First-principles data

Calculations on CuBS2 in I-42d (+1% biaxial strain in the (001) plane, other dimensions held) with DFT-PBEsol yield an energy relative to the unstrained cell of 1.860 meV/atom. With MACE-MPA-0 (machine-learned potential), we obtain for In4Ga3AlN8 in P-4 (+3% biaxial strain in the (001) plane, other dimensions held) an energy relative to the unstrained cell of 20.87 meV/atom and a mean in-plane stress, positive in tension of 7.784 GPa. With LCBOP (force field), we obtain for a 2D form of C (uniaxially strained in-plane by +2%, normal to a shortest lattice vector, remaining dimensions unchanged) an energy relative to the unstrained cell of 10.32 meV/atom and a uniaxial stress, positive in tension of 6.165 N/m. Calculations on orthorhombic HfTiN in Pmn2_1, #31 (+1.2% [010] uniaxial strain) with MACE-MPA-0 (machine-learned potential) yield an energy relative to the unstrained cell of 1.278 meV/atom and a uniaxial stress, positive in tension of 2.538 GPa. With DFT-PBEsol, we obtain for tetragonal CdZnO2 in P-4m2, #115 (+0.75% [100] uniaxial strain) an energy relative to the unstrained cell of 0.174 meV/atom and a uniaxial stress, positive in tension of 0.568 GPa. Calculations on rhombohedral In5P3As2 in R3m, #160 (biaxial ε_∥ = -2.4%, (0001) plane) with PET-OMat-S (machine-learned potential) yield an energy relative to the unstrained cell of 12.33 meV/atom and a mean in-plane stress, positive in tension of -3.048 GPa. With DFT-PBE, we obtain for tetragonal Cd4SnSiO8 in I-4, #82 (-0.75% [001] uniaxial strain) an energy relative to the unstrained cell of 0.150 meV/atom and a uniaxial stress, positive in tension of -0.415 GPa. Calculations on tetragonal BaCaHfZrO6 in I-4, #82 (+1% biaxial strain in (100), no Poisson relaxation) with DFT-r2SCAN yield an energy relative to the unstrained cell of 3.147 meV/atom and a mean in-plane stress, positive in tension of 3.967 GPa. With DFT-PBE, we obtain for orthorhombic PtNiS2 in Pmmm, #47 (biaxial ε_∥ = +3%, (001) plane) an energy relative to the unstrained cell of 14.31 meV/atom and a mean in-plane stress, positive in tension of 4.253 GPa. Calculations on AuAg2Cu2In7 in P2 (-3% biaxial strain in the (001) plane) with DFT-PBEsol (remark: doubtful) yield an energy relative to the unstrained cell of 12.05 meV/atom. With PET-MAD-S 1.6 (machine-learned potential), we obtain for wurtzite GaN in P6_3mc, #186 (biaxial ε_∥ = +1%, (0001) plane) an energy relative to the unstrained cell of 2.892 meV/atom and a mean in-plane stress, positive in tension of 4.074 GPa. Calculations on monoclinic Fe3Ni2 in C2/m, #12 (under uniaxial strain of -2.25% in the [001] direction, other dimensions fixed) with DFT-PBEsol (remark: doubtful) yield an energy relative to the unstrained cell of 7.428 meV/atom. Calculations on Na4SnO4 in P-1 (-3% uniaxial strain along [001]) with PET-MAD-S 1.6 (machine-learned potential) yield an energy relative to the unstrained cell of 2.185 meV/atom and a uniaxial stress, positive in tension of -1.550 GPa. Calculations on hexagonal Na3Sb (biaxial ε_∥ = +2.4%, (11-20) plane) with SevenNet-l3i5 (machine-learned potential) yield an energy relative to the unstrained cell of 3.519 meV/atom and a mean in-plane stress, positive in tension of 0.741 GPa. With DFT-PBEsol, we obtain for orthorhombic ZnBi in Pbca, #61 (biaxial ε_∥ = +4.5%, (001) plane) (remark: doubtful) an energy relative to the unstrained cell of 21.98 meV/atom. With PET-MAD-S 1.6 (machine-learned potential), we obtain for pyrochlore Y2Ge2O7 in Fd-3m, #227 (under uniaxial strain of +2.4% in the [111] direction, other dimensions fixed) an energy relative to the unstrained cell of 6.965 meV/atom and a uniaxial stress, positive in tension of 8.143 GPa. Calculations on trigonal Ge2As2Te5 in P-3m1, #164 (under uniaxial strain of +3% in the [11-20] direction, other dimensions fixed) with rev-vdW-DF2 yield an energy relative to the unstrained cell of 6.975 meV/atom and a uniaxial stress, positive in tension of 2.647 GPa. With PET-OMAD-S (machine-learned potential), we obtain for monoclinic Ta3WC4 in C2/m, #12 (biaxial ε_∥ = +1.5%, (001) plane) an energy relative to the unstrained cell of 7.972 meV/atom and a mean in-plane stress, positive in tension of 7.801 GPa. Calculations on monoclinic Au2P3 in C2/m, #12 (under uniaxial strain of +1.6% in the [010] direction, other dimensions fixed) with DFT-PBEsol yield an energy relative to the unstrained cell of 2.510 meV/atom and a uniaxial stress, positive in tension of 2.733 GPa. With PET-MAD-S 1.6 (machine-learned potential), we obtain for FeB-type YPt (+2.4% [001] uniaxial strain) an energy relative to the unstrained cell of 2.906 meV/atom and a uniaxial stress, positive in tension of 1.700 GPa. With MACE-MPA-0 (machine-learned potential), we obtain for monoclinic PtPd3Ge2Si2 in Pm, #6 (under +2.25% shear between [010] and [001]) an energy relative to the unstrained cell of 1.328 meV/atom and a shear stress of 1.207 GPa. Calculations on orthorhombic perovskite KNbO3 (under +1.5% shear between [001] and [010]) with DFT-PBE yield an energy relative to the unstrained cell of 0.124 meV/atom and a shear stress of 0.197 GPa. Calculations on Si2As2O in Cmc21 (-0.75% biaxial strain in the (100) plane) with PET-OMat-S (machine-learned potential) yield an energy relative to the unstrained cell of 0.300 meV/atom and a mean in-plane stress, positive in tension of -0.290 GPa. Calculations on cubic Co2SiO4 in Fd-3m, #227 (+2.4% biaxial strain in (110), no Poisson relaxation) with DFT-PBEsol (remark: doubtful) yield an energy relative to the unstrained cell of 15.84 meV/atom.